crystal; symmetry; theory; remark; directional harmonic mean hole mass ⟨1/mh*⟩⁻¹ [m₀]
MgHgIn₂F₁₀; P-1, no. 2; DFT (r2SCAN); doubtful; 5.472